{"formula": "FeCo8", "sg": "I4/mmm", "case": "face: (0 0 1)", "xc": "r²SCAN", "{001} Wulff area fraction [%]": 9}
{"formula": "Li2Zr4O9", "sg": "P-3c1, No. 165", "xc": "HSE06", "calculated VBM–CBM gap [eV]": 6.21}
{"formula": "Ag8Se", "sg": "I4/mmm, No. 139", "xc": "r2SCAN+rVV10", "net spin moment [μB/atom]": 0.00}
{"formula": "chalcopyrite BeSiAs2", "xc": "HSE06", "volume per atom [Å³/atom]": 18.9}
{"formula": "Ge4SeS3", "sg": "P-1", "xc": "HSE06", "calculated minimum direct energy gap [eV]": 1.63, "calculated E_gap with SO coupling [eV]": 1.63}
{"formula": "Ir2AlGe2", "sg": "P-3m1, No. 164", "xc": "r²SCAN", "mean formation energy of a set of vacancies [eV]": 1.11}
{"formula": "PrNiSn2", "sg": "Cmcm, No. 63", "xc": "r²SCAN", "theoretical density [g/cc]": 7.88, "decomposition energy (negative if stable) [meV/atom]": -14, "Fermi-level density of states [per eV per atom]": 0.45}
{"formula": "BaSc2Bi2O", "sg": "P4/mmm", "xc": "r²SCAN", "ΔE_f [eV per atom]": -1.75}
{"formula": "NaGeN", "sg": "P63mc, No. 186", "xc": "HSE06+D3", "volume per atom [Å³/atom]": 13.4}
{"formula": "Y2I3", "sg": "C2/m", "xc": "vdW-DF3-opt2", "theoretical density [g/cc]": 5.21, "decomposition energy (negative if stable) [meV/atom]": 33}
{"formula": "LiRu2B2", "sg": "P4/mbm, No. 127", "xc": "r²SCAN", "B_0 [GPa]": 250}
{"formula": "Ag2SnTeS2", "sg": "Cmc21, No. 36", "xc": "HSE06+D3", "calculated minimum direct energy gap [eV]": 1.23, "calculated E_gap with SO coupling [eV]": 1.17, "theoretical density [g/cc]": 5.59, "decomposition energy (negative if stable) [meV/atom]": 104}